r²SCAN+SOC run on trigonal Pt1 Te2 (space group #164), (10-10) facet, thickness t = 14.0 Å finished: near-Fermi-level density of states (DOS, window half-width ≈ 0.2 eV) = 0.359 states/eV per atom
PW91 run on tetragonal Ge1 La1 Pt2 Si1 (space group #129) finished: near-Fermi-level density of states (DOS, window half-width ≈ 0.2 eV) = 0.534 states/eV per atom